Relaxed structures from a DFT study of Lu on Hf's site next to Sn on Hf's site in HfO2 (P21/c)

They can include metastable forms and reference structures, such as a clean host or a free molecule. Learned potentials proposed many of the starting structures, and made any amorphous part.

A periodic cell (Hf46LuO96Sn, net moment 1 μB), relaxed in r2SCAN:
144
Lattice="-4.2421 10.3633 -5.2226 4.2421 10.3633 5.2226 11.0983 -5.1817 -5.2226" pbc="T T T"
Hf 7.755 7.564 -8.912
O 6.151 6.461 -7.984
O 6.634 3.859 -7.787
O 6.668 9.107 -7.722
O 8.416 1.72 -7.05
O 8.525 6.961 -7.061
O 3.369 6.914 -7.014
Hf 5.091 2.802 -6.749
Hf -0.023 7.987 -6.739
Hf 5.118 7.961 -6.738
Hf 7.286 0.198 -6.31
Lu 7.359 5.344 -6.321
Hf 2.203 5.396 -6.312
Hf 2.204 10.569 -6.3
Hf 7.305 10.57 -6.308
O 9.047 -0.838 -6.05
O -1.179 9.521 -6.053
O 9.323 4.249 -5.978
O 3.925 4.324 -6.045
O 3.928 9.488 -6.032
O 9.044 9.517 -6.046
O 10.882 1.472 -5.357
O 10.864 -3.828 -5.347
O 5.725 1.305 -5.339
O 0.627 6.517 -5.333
O 5.714 6.531 -5.297
O 10.866 6.555 -5.324
O 0.627 11.697 -5.335
O 5.734 11.692 -5.335
O 10.838 11.709 -5.341
O 6.201 3.785 -5.096
O 1.114 9.029 -5.082
O 6.249 9.028 -5.113
O 8.048 0.867 -4.42
O 2.929 6.025 -4.401
O -2.181 11.22 -4.416
O 2.935 11.211 -4.398
O 8.039 11.22 -4.408
O 8.089 6.042 -4.348
Hf 9.752 -0.223 -4.127
Hf 4.679 4.962 -4.144
Hf 9.769 4.975 -4.055
Hf 4.668 10.139 -4.139
Hf 9.756 10.132 -4.135
Hf -0.467 10.152 -4.138
Hf 9.775 15.334 -4.128
Hf 6.868 2.363 -3.697
Hf 12.008 2.356 -3.661
Hf 1.784 7.547 -3.705
Hf 6.875 7.533 -3.704
Hf 11.978 7.571 -3.697
Hf 1.768 12.737 -3.706
Hf 6.872 12.738 -3.7
Hf 11.923 12.73 -3.74
O -1.66 8.622 -3.474
O -1.605 13.825 -3.458
O 8.591 -1.712 -3.424
O 3.494 3.445 -3.432
O 8.595 3.445 -3.404
O 3.487 8.629 -3.429
O 8.6 8.628 -3.419
O 3.497 13.8 -3.439
O 8.573 13.827 -3.43
O 10.418 1.246 -2.727
O 5.3 1.252 -2.721
O 0.18 6.406 -2.734
O 5.301 6.43 -2.709
O 10.434 6.445 -2.691
O 0.207 11.602 -2.732
O 5.297 11.615 -2.724
O 10.39 11.59 -2.731
O 5.298 16.8 -2.715
O 5.792 -1.259 -2.486
O 0.691 3.927 -2.504
O 5.802 3.924 -2.495
O 10.903 3.919 -2.454
O 5.795 9.105 -2.504
O 10.91 9.092 -2.494
O 0.698 14.292 -2.508
O 5.794 14.292 -2.498
O 0.654 9.057 -2.438
O 2.497 1.745 -1.794
O 7.608 1.718 -1.785
O 12.73 1.731 -1.787
O 2.499 6.911 -1.8
O 7.602 6.92 -1.775
O 12.735 6.92 -1.791
O 2.498 12.108 -1.793
O 7.602 12.093 -1.794
O 2.489 17.288 -1.787
Sn -0.927 7.856 -1.677
Hf -0.883 2.813 -1.526
Hf 4.231 2.807 -1.528
Hf 9.326 2.804 -1.506
Hf 4.227 7.992 -1.524
Hf 9.327 7.985 -1.511
Hf -0.89 13.178 -1.533
Hf 4.232 13.166 -1.532
Hf 1.328 0.227 -1.098
Hf 1.348 5.394 -1.083
Hf 6.435 5.397 -1.085
Hf 11.559 5.408 -1.068
Hf 1.321 10.601 -1.102
Hf 6.44 10.577 -1.093
Hf 1.323 15.76 -1.089
O 3.066 4.338 -0.829
O 8.164 4.326 -0.813
O 13.279 4.327 -0.815
O 3.059 9.517 -0.827
O 8.164 9.505 -0.813
O 3.056 14.69 -0.837
O 4.864 6.523 -0.108
O 9.972 6.517 -0.097
O 4.866 11.696 -0.115
O 5.364 3.844 0.108
O 10.466 3.845 0.123
O 0.241 3.89 0.114
O 5.364 9.025 0.107
O 10.472 9.02 0.12
O 0.254 14.235 0.12
O 5.36 14.203 0.103
O 0.249 19.403 0.081
O 0.407 9.191 0.292
O 2.053 6.03 0.823
O 7.164 6.028 0.83
O 12.285 6.048 0.822
O 2.064 11.226 0.816
O 7.167 11.213 0.822
O 2.057 16.395 0.811
Hf 3.804 4.968 1.088
Hf 8.901 4.966 1.094
Hf 8.896 10.146 1.093
Hf 3.806 10.151 1.077
Hf 3.779 15.313 1.061
Hf 6.006 7.554 1.524
Hf 11.112 7.556 1.537
Hf 6.012 12.744 1.521
O 2.623 8.637 1.796
O 7.734 8.619 1.793
O 2.624 13.798 1.779
O 4.427 6.441 2.502
O 4.433 11.621 2.491
O 4.928 9.113 2.708
Hf 3.358 8.003 3.697

A periodic cell (Hf46LuO96Sn, charge -1), relaxed in r2SCAN:
144
Lattice="-4.2421 10.3633 -5.2226 4.2421 10.3633 5.2226 11.0983 -5.1817 -5.2226" pbc="T T T"
Hf 7.751 7.561 -8.911
O 6.135 6.471 -7.995
O 6.614 3.86 -7.792
O 6.664 9.119 -7.726
O 8.504 6.987 -7.052
O 8.444 1.711 -7.046
O 3.362 6.915 -7.012
Hf 5.086 2.803 -6.752
Hf -0.023 7.99 -6.741
Hf 5.114 7.968 -6.74
Hf 7.299 0.204 -6.313
Hf 2.193 5.396 -6.31
Lu 7.333 5.352 -6.323
Hf 2.202 10.575 -6.302
Hf 7.313 10.586 -6.318
O 9.052 9.53 -6.052
O 9.036 -0.86 -6.034
O 3.911 4.323 -6.046
O 9.169 4.268 -6.005
O -1.182 9.515 -6.046
O 3.924 9.491 -6.032
O 10.855 1.394 -5.352
O 10.86 -3.837 -5.35
O 5.727 1.304 -5.344
O 0.618 6.521 -5.332
O 5.682 6.544 -5.286
O 10.866 6.539 -5.325
O 0.626 11.699 -5.332
O 5.733 11.694 -5.339
O 10.844 11.708 -5.337
O 6.174 3.786 -5.091
O 1.116 9.03 -5.093
O 6.251 9.032 -5.117
O 8.044 0.864 -4.416
O 2.913 6.023 -4.397
O -2.183 11.22 -4.41
O 2.936 11.215 -4.403
O 8.041 11.224 -4.408
O 8.085 6.046 -4.344
Hf 9.763 -0.214 -4.13
Hf 9.786 4.943 -4.129
Hf 4.668 4.968 -4.141
Hf -0.467 10.144 -4.129
Hf 4.669 10.135 -4.141
Hf 9.763 10.136 -4.136
Hf 9.769 15.333 -4.133
Hf 6.868 2.367 -3.701
Hf 11.999 2.401 -3.697
Hf 6.88 7.526 -3.71
Hf 1.767 7.553 -3.699
Hf 11.988 7.556 -3.699
Hf 1.76 12.728 -3.694
Hf 6.865 12.736 -3.702
Hf 11.945 12.737 -3.723
O -1.649 8.623 -3.454
O -1.607 13.825 -3.458
O 8.585 -1.709 -3.42
O 3.489 3.448 -3.426
O 8.593 3.44 -3.41
O 3.484 8.629 -3.429
O 8.598 8.635 -3.423
O 3.487 13.803 -3.432
O 8.557 13.831 -3.431
O 5.299 1.254 -2.723
O 10.419 1.26 -2.731
O 0.173 6.428 -2.72
O 5.299 6.428 -2.703
O 10.434 6.439 -2.708
O 0.195 11.6 -2.722
O 5.294 11.613 -2.726
O 10.397 11.594 -2.729
O 5.296 16.8 -2.719
O 5.791 -1.255 -2.49
O 0.69 3.932 -2.501
O 5.799 3.925 -2.491
O 10.901 3.921 -2.471
O 0.66 9.071 -2.471
O 5.793 9.106 -2.504
O 10.911 9.096 -2.495
O 0.693 14.292 -2.505
O 5.784 14.289 -2.496
O 2.5 1.742 -1.792
O 7.607 1.721 -1.788
O 12.726 1.748 -1.786
O 2.499 6.915 -1.798
O 7.598 6.924 -1.773
O 12.737 6.913 -1.793
O 2.493 12.092 -1.793
O 7.601 12.09 -1.799
O 2.494 17.282 -1.79
Sn -0.917 7.925 -1.586
Hf -0.885 2.815 -1.522
Hf 4.228 2.811 -1.523
Hf 9.33 2.807 -1.52
Hf 4.229 7.992 -1.525
Hf 9.333 7.981 -1.523
Hf -0.895 13.171 -1.533
Hf 4.216 13.161 -1.526
Hf 1.326 0.226 -1.094
Hf 1.334 5.404 -1.083
Hf 6.435 5.398 -1.083
Hf 11.549 5.406 -1.084
Hf 1.309 10.562 -1.065
Hf 6.439 10.574 -1.093
Hf 1.32 15.76 -1.087
O 3.062 4.338 -0.826
O 8.16 4.322 -0.811
O 13.276 4.329 -0.818
O 3.068 9.514 -0.821
O 8.166 9.503 -0.815
O 3.05 14.685 -0.824
O 4.864 6.524 -0.105
O 9.968 6.513 -0.106
O 4.877 11.698 -0.117
O 5.36 3.845 0.114
O 10.463 3.846 0.118
O 0.244 3.873 0.113
O 5.371 9.027 0.108
O 10.47 9.016 0.116
O 0.252 14.224 0.119
O 5.352 14.206 0.11
O 0.25 19.403 0.086
O 0.366 9.089 0.203
O 2.053 6.044 0.816
O 7.166 6.032 0.829
O 12.279 6.048 0.815
O 2.093 11.25 0.815
O 7.173 11.217 0.819
O 2.057 16.4 0.806
Hf 3.793 4.972 1.087
Hf 8.897 4.963 1.093
Hf 8.901 10.145 1.087
Hf 3.798 10.155 1.081
Hf 3.776 15.325 1.079
Hf 6.003 7.558 1.526
Hf 11.116 7.556 1.533
Hf 6.01 12.744 1.522
O 2.645 8.634 1.8
O 7.734 8.623 1.793
O 2.617 13.821 1.8
O 4.43 6.44 2.503
O 4.439 11.626 2.493
O 4.942 9.116 2.716
Hf 3.355 8.001 3.696

A periodic cell (Hf46LuO96Sn, charge +1, net moment 2 μB), relaxed in HSEsol:
144
Lattice="-4.2175 10.3054 -5.1754 4.2175 10.3054 5.1754 11.0328 -5.1527 -5.1754" pbc="T T T"
Hf 7.668 7.576 -8.892
O 6.165 6.434 -7.894
O 6.575 3.825 -7.72
O 6.647 9.037 -7.662
O 8.359 1.733 -6.97
O 8.578 6.816 -7.048
O 3.347 6.878 -6.949
Hf 5.041 2.767 -6.69
Hf 5.074 7.916 -6.679
Hf -0.017 7.954 -6.677
Hf 7.237 0.198 -6.253
Hf 2.185 5.36 -6.257
Lu 7.247 5.259 -6.244
Hf 2.189 10.51 -6.246
Hf 7.254 10.503 -6.25
O 8.992 -0.823 -6.003
O 3.904 4.3 -5.991
O 8.947 9.349 -5.975
O 3.911 9.448 -5.99
O -1.179 9.488 -5.972
O 9.347 4.225 -5.921
O 10.81 -3.797 -5.291
O 5.689 1.299 -5.28
O 10.813 1.438 -5.313
O 0.628 6.485 -5.283
O 10.813 6.546 -5.264
O 0.624 11.628 -5.271
O 5.707 11.625 -5.286
O 10.77 11.637 -5.292
O 5.679 6.484 -5.248
O 6.155 3.761 -5.05
O 1.107 8.982 -5.053
O 6.201 8.972 -5.075
O 7.992 0.862 -4.373
O 2.9 5.978 -4.357
O 8.071 6.07 -4.393
O 2.914 11.138 -4.356
O 8.003 11.153 -4.39
O -2.181 11.165 -4.279
Hf 9.681 -0.208 -4.104
Hf 4.631 4.931 -4.096
Hf -0.448 10.091 -4.085
Hf 4.641 10.084 -4.103
Hf 9.699 10.068 -4.093
Hf 9.715 15.244 -4.087
Hf 9.711 4.983 -3.991
Hf 6.819 2.353 -3.651
Hf 1.777 7.513 -3.68
Hf 6.825 7.501 -3.665
Hf 11.924 7.527 -3.658
Hf 1.774 12.667 -3.685
Hf 6.827 12.664 -3.671
Hf 11.852 12.657 -3.701
Hf 11.918 2.338 -3.633
O 8.556 -1.715 -3.4
O 3.47 3.411 -3.393
O 8.526 3.463 -3.374
O -1.651 8.572 -3.429
O 3.477 8.571 -3.409
O 8.534 8.596 -3.366
O 3.487 13.714 -3.417
O 8.52 13.741 -3.403
O -1.601 13.754 -3.395
O 5.268 1.246 -2.682
O 10.351 1.233 -2.697
O 0.188 6.371 -2.714
O 5.272 6.395 -2.68
O 10.379 6.417 -2.65
O 5.264 11.548 -2.695
O 10.331 11.517 -2.699
O 0.201 11.556 -2.691
O 5.269 16.713 -2.682
O 5.76 -1.248 -2.475
O 0.684 3.909 -2.494
O 5.756 3.902 -2.474
O 10.84 9.041 -2.484
O 5.757 9.051 -2.485
O 0.717 14.236 -2.495
O 5.759 14.21 -2.486
O 10.839 3.896 -2.442
O 0.651 9.013 -2.443
O 7.561 1.722 -1.766
O 12.66 1.689 -1.789
O 2.479 6.883 -1.787
O 7.57 6.856 -1.783
O 12.663 6.882 -1.776
O 7.549 12.015 -1.787
O 2.469 12.058 -1.774
O 2.471 17.225 -1.764
O 2.461 1.741 -1.742
Sn -0.904 7.784 -1.675
Hf -0.882 2.802 -1.53
Hf 4.2 2.783 -1.506
Hf 9.269 2.795 -1.492
Hf 4.2 7.945 -1.512
Hf 9.27 7.944 -1.495
Hf 4.21 13.089 -1.52
Hf -0.757 13.158 -1.511
Hf 1.306 0.21 -1.081
Hf 1.342 5.369 -1.086
Hf 6.393 5.363 -1.072
Hf 1.315 10.545 -1.088
Hf 6.391 10.511 -1.074
Hf 1.341 15.706 -1.076
Hf 11.493 5.374 -1.05
O 3.046 4.316 -0.817
O 8.117 4.307 -0.801
O 13.204 4.302 -0.802
O 8.105 9.444 -0.792
O 3.025 9.462 -0.822
O 3.052 14.626 -0.84
O 4.835 6.486 -0.104
O 9.923 6.482 -0.085
O 4.833 11.629 -0.106
O 5.323 3.821 0.104
O 10.402 3.824 0.113
O 0.232 3.872 0.089
O 5.316 8.976 0.102
O 10.408 8.974 0.11
O 5.329 14.117 0.094
O 0.267 14.175 0.102
O 0.243 19.295 0.082
O 0.294 9.132 0.233
O 2.03 5.994 0.808
O 7.119 5.999 0.825
O 12.22 6.013 0.821
O 7.118 11.148 0.821
O 2.045 11.158 0.807
O 2.05 16.31 0.809
Hf 3.769 15.23 1.043
Hf 8.85 4.946 1.084
Hf 3.774 4.952 1.069
Hf 3.763 10.101 1.067
Hf 8.842 10.093 1.083
Hf 5.969 7.524 1.507
Hf 11.045 7.518 1.522
Hf 5.968 12.668 1.515
O 2.579 8.588 1.774
O 7.686 8.58 1.787
O 2.615 13.726 1.757
O 4.407 6.413 2.481
O 4.406 11.555 2.48
O 4.883 9.07 2.685
Hf 3.331 7.951 3.655

A periodic cell (Hf46LuO96Sn, net moment 1 μB), relaxed in HSEsol:
144
Lattice="-4.2175 10.3054 -5.1754 4.2175 10.3054 5.1754 11.0328 -5.1527 -5.1754" pbc="T T T"
Hf 7.712 7.518 -8.831
O 6.117 6.426 -7.902
O 6.597 3.842 -7.72
O 6.628 9.06 -7.662
O 8.37 1.732 -6.968
O 8.473 6.925 -6.988
O 3.341 6.89 -6.941
Hf 5.063 2.783 -6.689
Hf -0.021 7.939 -6.683
Hf 5.086 7.92 -6.682
Lu 7.298 5.328 -6.262
Hf 2.19 5.362 -6.254
Hf 7.249 0.198 -6.249
Hf 2.189 10.509 -6.243
Hf 7.262 10.508 -6.249
O 9 -0.828 -6
O 3.911 4.31 -5.998
O -1.169 9.471 -6
O 3.913 9.451 -5.988
O 8.997 9.473 -5.996
O 9.362 4.225 -5.916
O 10.802 -3.814 -5.291
O 5.696 1.299 -5.282
O 10.817 1.427 -5.311
O 0.628 6.481 -5.281
O 10.795 6.525 -5.256
O 0.625 11.631 -5.277
O 5.704 11.629 -5.28
O 10.774 11.644 -5.288
O 5.682 6.496 -5.244
O 6.166 3.763 -5.056
O 1.109 8.977 -5.053
O 6.209 8.977 -5.074
O 7.997 0.851 -4.369
O 2.906 5.977 -4.356
O -2.173 11.144 -4.37
O 2.91 11.137 -4.352
O 7.988 11.149 -4.362
O 8.029 5.994 -4.301
Hf 9.701 -0.222 -4.097
Hf 4.652 4.934 -4.107
Hf -0.458 10.093 -4.101
Hf 4.642 10.087 -4.104
Hf 9.704 10.079 -4.097
Hf 9.723 15.248 -4.091
Hf 9.712 4.976 -3.979
Hf 6.83 2.353 -3.659
Hf 1.778 7.509 -3.677
Hf 6.832 7.498 -3.665
Hf 11.919 7.531 -3.662
Hf 1.755 12.667 -3.671
Hf 6.832 12.669 -3.663
Hf 11.857 12.662 -3.703
Hf 11.92 2.34 -3.634
O 8.548 -1.715 -3.401
O 3.48 3.413 -3.406
O 8.551 3.425 -3.38
O -1.644 8.569 -3.432
O 3.478 8.568 -3.408
O 8.556 8.571 -3.393
O -1.59 13.737 -3.43
O 3.483 13.711 -3.417
O 8.532 13.738 -3.404
O 5.274 1.244 -2.688
O 10.354 1.242 -2.697
O 0.19 6.361 -2.712
O 5.271 6.394 -2.677
O 0.202 11.537 -2.696
O 5.268 11.549 -2.692
O 10.34 11.529 -2.697
O 5.27 16.705 -2.683
O 10.378 6.42 -2.644
O 5.755 -1.25 -2.475
O 0.689 3.902 -2.49
O 5.766 3.903 -2.479
O 10.843 9.048 -2.477
O 5.758 9.055 -2.487
O 0.691 14.215 -2.492
O 5.757 14.212 -2.483
O 10.841 3.904 -2.438
O 0.656 9.002 -2.442
O 2.477 1.741 -1.771
O 7.557 1.725 -1.759
O 12.643 1.727 -1.776
O 2.477 6.88 -1.781
O 7.553 6.893 -1.752
O 12.66 6.886 -1.769
O 2.474 12.047 -1.774
O 7.551 12.035 -1.77
O 2.466 17.202 -1.768
Sn -0.892 7.782 -1.672
Hf -0.872 2.794 -1.513
Hf 4.208 2.787 -1.516
Hf 9.273 2.788 -1.492
Hf 4.199 7.945 -1.511
Hf 9.274 7.946 -1.495
Hf -0.882 13.105 -1.517
Hf 4.206 13.089 -1.521
Hf 1.318 0.22 -1.087
Hf 1.343 5.354 -1.074
Hf 6.396 5.367 -1.073
Hf 1.301 10.546 -1.088
Hf 6.398 10.516 -1.079
Hf 1.313 15.674 -1.078
Hf 11.495 5.378 -1.047
O 3.058 4.32 -0.825
O 8.127 4.319 -0.815
O 13.206 4.308 -0.809
O 3.023 9.462 -0.822
O 8.121 9.464 -0.81
O 3.042 14.616 -0.837
O 4.835 6.488 -0.1
O 9.918 6.485 -0.084
O 4.838 11.631 -0.109
O 5.332 3.822 0.101
O 10.402 3.824 0.117
O 0.243 3.854 0.103
O 5.319 8.977 0.096
O 10.409 8.972 0.111
O 5.327 14.121 0.093
O 0.254 14.157 0.112
O 0.247 19.29 0.074
O 0.296 9.118 0.228
O 2.032 5.987 0.822
O 7.114 5.986 0.829
O 12.21 6.004 0.827
O 7.118 11.139 0.821
O 2.045 11.164 0.805
O 2.044 16.301 0.81
Hf 3.76 15.225 1.046
Hf 3.782 4.942 1.078
Hf 8.848 4.942 1.083
Hf 3.763 10.102 1.063
Hf 8.846 10.093 1.081
Hf 5.966 7.519 1.51
Hf 11.047 7.518 1.525
Hf 5.974 12.671 1.509
O 2.583 8.589 1.768
O 7.693 8.563 1.769
O 2.617 13.721 1.764
O 4.4 6.406 2.484
O 4.41 11.556 2.476
O 4.884 9.062 2.675
Hf 3.333 7.955 3.656

A periodic cell (Hf46LuO96Sn, charge -1), relaxed in HSEsol:
144
Lattice="-4.2175 10.3054 -5.1754 4.2175 10.3054 5.1754 11.0328 -5.1527 -5.1754" pbc="T T T"
Hf 7.703 7.522 -8.83
O 6.099 6.436 -7.918
O 6.573 3.839 -7.73
O 6.623 9.071 -7.665
O 8.393 1.714 -6.973
O 8.444 6.962 -6.979
O 3.334 6.889 -6.941
Hf 5.056 2.785 -6.692
Hf -0.022 7.944 -6.682
Hf 5.085 7.922 -6.682
Hf 7.255 0.203 -6.254
Lu 7.292 5.32 -6.264
Hf 2.179 5.364 -6.251
Hf 7.269 10.524 -6.259
Hf 2.186 10.514 -6.243
O 8.99 -0.843 -5.988
O 3.894 4.31 -5.998
O 9.128 4.251 -5.96
O 3.907 9.449 -5.986
O -1.168 9.474 -5.999
O 9.007 9.489 -6.006
O 10.798 -3.815 -5.294
O 5.695 1.298 -5.287
O 10.79 1.39 -5.3
O 0.616 6.485 -5.276
O 10.803 6.502 -5.269
O 0.623 11.634 -5.275
O 5.701 11.63 -5.283
O 10.782 11.642 -5.282
O 5.651 6.508 -5.232
O 6.133 3.763 -5.052
O 1.107 8.978 -5.055
O 6.212 8.981 -5.079
O 7.989 0.848 -4.368
O -2.179 11.144 -4.361
O 2.911 11.141 -4.355
O 7.987 11.15 -4.36
O 2.888 5.978 -4.35
O 8.033 6.001 -4.294
Hf 9.707 -0.21 -4.095
Hf 4.641 4.942 -4.106
Hf 9.732 4.917 -4.092
Hf -0.463 10.088 -4.092
Hf 4.642 10.08 -4.106
Hf 9.707 10.082 -4.101
Hf 9.713 15.249 -4.098
Hf 6.826 2.356 -3.665
Hf 11.927 2.389 -3.661
Hf 1.754 7.512 -3.663
Hf 6.839 7.486 -3.675
Hf 11.916 7.515 -3.663
Hf 1.748 12.659 -3.659
Hf 6.823 12.666 -3.667
Hf 11.876 12.667 -3.687
O 8.541 -1.71 -3.397
O 3.475 3.417 -3.402
O 8.55 3.41 -3.387
O -1.63 8.561 -3.431
O 3.47 8.57 -3.405
O 8.555 8.576 -3.4
O -1.589 13.733 -3.436
O 3.474 13.714 -3.409
O 8.514 13.743 -3.407
O 5.269 1.246 -2.689
O 10.36 1.253 -2.699
O 0.173 6.393 -2.687
O 5.27 6.392 -2.672
O 10.375 6.402 -2.675
O 0.195 11.534 -2.689
O 5.264 11.547 -2.694
O 10.34 11.53 -2.696
O 5.266 16.705 -2.686
O 5.755 -1.247 -2.476
O 0.684 3.912 -2.486
O 5.762 3.904 -2.476
O 10.836 3.9 -2.456
O 0.651 9.018 -2.454
O 10.845 9.047 -2.481
O 5.757 9.056 -2.49
O 0.687 14.213 -2.491
O 5.748 14.21 -2.482
O 2.476 1.744 -1.768
O 7.554 1.723 -1.764
O 12.644 1.75 -1.761
O 2.477 6.887 -1.774
O 12.654 6.886 -1.769
O 2.47 12.036 -1.769
O 7.548 12.033 -1.775
O 2.471 17.197 -1.766
O 7.546 6.899 -1.748
Sn -0.91 7.881 -1.571
Hf -0.879 2.797 -1.511
Hf 4.204 2.794 -1.51
Hf 9.276 2.789 -1.508
Hf 4.205 7.945 -1.514
Hf 9.279 7.936 -1.511
Hf -0.887 13.096 -1.521
Hf 4.192 13.085 -1.514
Hf 1.318 0.222 -1.082
Hf 1.323 5.373 -1.073
Hf 6.397 5.367 -1.072
Hf 11.48 5.374 -1.071
Hf 1.301 10.501 -1.054
Hf 6.4 10.513 -1.081
Hf 1.311 15.67 -1.075
O 3.05 4.326 -0.827
O 8.119 4.31 -0.811
O 13.206 4.317 -0.819
O 3.057 9.472 -0.822
O 8.125 9.462 -0.815
O 3.04 14.616 -0.825
O 4.837 6.489 -0.097
O 9.912 6.478 -0.096
O 4.85 11.634 -0.108
O 0.241 3.85 0.103
O 5.326 3.823 0.105
O 10.4 3.823 0.109
O 5.337 8.975 0.099
O 10.407 8.965 0.107
O 0.248 14.142 0.109
O 5.319 14.126 0.101
O 0.247 19.292 0.078
O 0.363 9.035 0.194
O 2.031 5.996 0.817
O 7.116 5.986 0.83
O 12.2 6.003 0.816
O 7.124 11.143 0.82
O 2.073 11.175 0.815
O 2.037 16.295 0.808
Hf 3.771 4.946 1.075
Hf 8.846 4.937 1.081
Hf 3.777 10.1 1.069
Hf 8.85 10.09 1.076
Hf 3.756 15.242 1.068
Hf 5.967 7.518 1.513
Hf 11.05 7.516 1.521
Hf 5.974 12.674 1.51
O 2.637 8.572 1.775
O 7.696 8.563 1.769
O 2.609 13.732 1.775
O 4.406 6.403 2.488
O 4.414 11.56 2.478
O 4.911 9.066 2.684
Hf 3.337 7.954 3.661
